Task: estimate the DFT (r2SCAN) result for In4ScCaO8 [R3m].
Answer: volume-normalised absorption cross-section of a small spherical particle in water over 400–700 nm 5.1 μm²/μm³ and volume-normalised absorption cross-section of a small spherical particle in water over 700–1350 nm 11 μm²/μm³

Task: estimate the DFT (r2SCAN) result for ULa2LiS6 [P21/c].
Answer: theoretical band gap 1.39 eV